DFT results

AMSET without the carriers' screening of phonons (r2SCAN's bands fitted to HSE06's, with spin-orbit coupling) predicts that ZnBe3Se4 (P-43m, no. 215) has a share of polar phonons in the pure crystal's scattering of electrons at 900 K of 96 %, a ratio of the best axis's peak power factor with electrons at 900 K by AMSET to the worst axis's at that doping of 1.0, a peak power factor with electrons at 900 K by AMSET along the best axis of 23.7 μW/(cm K²), a conductivity with 10¹⁹ electrons per cm³ at 900 K by AMSET of 33 S/cm and a mobility with 10¹⁹ electrons per cm³ at 900 K by AMSET of 20 cm²/(V s). AMSET without the carriers' screening of phonons (r2SCAN's bands fitted to HSE06's, with spin-orbit coupling) predicts that Mg2CdZn2Se5 (Imm2) has a share of polar phonons in the pure crystal's scattering of electrons at 900 K of 96 %, a ratio of the best axis's peak power factor with electrons at 900 K by AMSET to the worst axis's at that doping of 1.1, a peak power factor with electrons at 900 K by AMSET along the best axis of 4.5 μW/(cm K²), a conductivity with 10¹⁹ electrons per cm³ at 900 K by AMSET of 73 S/cm and a mobility with 10¹⁹ electrons per cm³ at 900 K by AMSET of 46 cm²/(V s). AMSET without the carriers' screening of phonons (r2SCAN's bands fitted to HSE06's, with spin-orbit coupling) gives NaZn(SO4)F (C2/c, no. 15) a share of polar phonons in the pure crystal's scattering of electrons at 900 K of 98 %, a ratio of the best axis's peak power factor with electrons at 900 K by AMSET to the worst axis's at that doping of 1.1, a peak power factor with electrons at 900 K by AMSET along the best axis of 1.1 μW/(cm K²), a conductivity with 10¹⁹ electrons per cm³ at 900 K by AMSET of 3 S/cm and a mobility with 10¹⁹ electrons per cm³ at 900 K by AMSET of 2 cm²/(V s). AMSET without the carriers' screening of phonons (r2SCAN's bands fitted to HSE06's, with spin-orbit coupling) gives InSiS3 (P-31m, no. 162) a share of polar phonons in the pure crystal's scattering of electrons at 900 K of 96 %, a ratio of the best axis's peak power factor with electrons at 900 K by AMSET to the worst axis's at that doping of 1.9, a peak power factor with electrons at 900 K by AMSET along the best axis of 5.5 μW/(cm K²), a conductivity with 10¹⁹ electrons per cm³ at 900 K by AMSET of 35 S/cm and a mobility with 10¹⁹ electrons per cm³ at 900 K by AMSET of 22 cm²/(V s).